DFT results

r2SCAN+SOC gives the (010) surface of Ti2PtAl3 (Cmmm) (12.0 Å film) a workfunction of 4.11 eV.
LDA predicts that the trigonal Ti3MoAl2 (11-20) surface (P-3m1) (8.9 Å film) has a workfunction of 4.72 eV.
HSE06 gives the orthorhombic CrRh2 (001) surface (Cmcm) (10.5 Å film) a workfunction of 4.88 eV.
LDA gives the rhombohedral Mg4AuZn3 (10-10) surface (R-3m) (5.3 Å film) a workfunction of 4.02 eV.
r2SCAN predicts that the monoclinic Y6C2PS3 (010) surface (C2/m) (5.6 Å film) has a workfunction of 2.62 eV.
HSE06 gives the orthorhombic TaNb2Mo3 (010) surface (Amm2) (8.0 Å film) a workfunction of 3.60 eV.
optB88-vdW predicts that the tetragonal MgSc5Ir4 (110) surface (P4/mmm) (8.9 Å film) has a workfunction of 4.11 eV.
PBEsol predicts that a thin (100)-oriented layer of AgIn (about 13 Å thick (on the ordered crystal's own axes), with Bi for the outermost In) has a workfunction of 4.17 eV.
r2SCAN predicts that the (110) surface of Ni3Sn2Sb (Cmcm) (17.7 Å film) has a workfunction of 4.62 eV.
mBEEF predicts that a thin (100)-oriented layer of SrCuZnGe2 (about 9 Å thick (on the ordered crystal's own axes), with In for the outermost Zn) has a workfunction of 3.94 eV.
BEEF-vdW predicts that the cubic MnCu2Ga (110) surface (Fm-3m) (8.3 Å film) has a workfunction of 4.65 eV.
MS-PBEl gives the (001) surface of BaCuSn2 (Cmcm) (6.9 Å film) a workfunction of 3.49 eV.
SCAN+rVV10 predicts that the (10-10) surface of Pt3Te2 (R32) (7.8 Å film) has a workfunction of 4.75 eV.
PBEsol+SOC gives the trigonal CoAuIn (11-20) surface (P3m1) (4.4 Å film) a workfunction of 4.51 eV.
PBEsol gives a thin (001)-oriented layer of ZrIn2 (about 14 Å thick, with Sn for the outermost In) a workfunction of 3.91 eV.
HSEsol predicts that the (001) surface of SrMgGe3 (Cmcm) (4.0 Å film) has a workfunction of 3.81 eV.
MS1 gives aluminum replacing germanium in a sheet of SnGeTe3 (1 in 6) a workfunction of 4.94 eV.
PBEsol gives the tetragonal V8Au (100) surface (I4/mmm) (13.3 Å film) (remark: doubtful: a missing or small moment may come from starting with too little spin, or none) a workfunction of 4.07 eV.
PBEsol gives the tetragonal LaCoPO (100) surface (P4/nmm) (3.9 Å film) a workfunction of 4.00 eV.
rev-vdW-DF2 gives the hexagonal Hf6AuAs2 (10-10) surface (P-62m) (19.3 Å film) a workfunction of 4.08 eV.
HSE06 predicts that the orthorhombic TaCuGe (001) surface (Pnma) (7.4 Å film) (remark: doubtful) has a workfunction of 4.28 eV.
HSE06 predicts that the monoclinic Ti3VC2N2 (010) surface (C2/m) (4.5 Å film) has a workfunction of 3.68 eV.
HSE06 gives a thin (110)-oriented layer of ordered Mg0.8Zn0.2Ag (about 9 Å thick, with In for the outermost Mg) a workfunction of 4.43 eV.
HSE06 predicts that the monoclinic Au2Ag8In (001) surface (C2/m) (12.5 Å film) has a workfunction of 4.11 eV.
WC gives the (110) surface of Ti2CoIn (C2/m) (9.0 Å film) a workfunction of 2.83 eV.
LDA gives the monoclinic HfNi2Te3 (001) surface (C2/m) (21.3 Å film) a workfunction of 4.73 eV.
HISS predicts that a (010) film of WSi2C3 (about 14 Å thick (on the ordered crystal's own axes)) has a workfunction of 5.41 eV.
r2SCAN gives the hexagonal Na3P (10-10) surface (8.5 Å film) a workfunction of 3.02 eV.
r2SCAN gives the tetragonal Ca4Pd2N (100) surface (I4/mmm) (9.3 Å film) a workfunction of 2.72 eV.
HISS predicts that the orthorhombic PdAg2 (001) surface (Pnma) (9.1 Å film) has a workfunction of 4.39 eV.
r2SCAN+SOC gives the (110) surface of Ir2ZnGa (P4/mmm) (10.6 Å film) a workfunction of 5.00 eV.
r2SCAN+rVV10 predicts that the (010) surface of La3FeAu (C2/m) (5.7 Å film) has a workfunction of 2.67 eV.